compound, space group, theory, result
monoclinic Ti₅O₂, "C2/c, #15", r2SCAN, bulk modulus 177 GPa
monoclinic ScZr₂Ti₃N₆, "C2/m, #12", r2SCAN, width of hyperbolic range 0.00 eV; mean interband ε2 from 800 to 2500 nm 18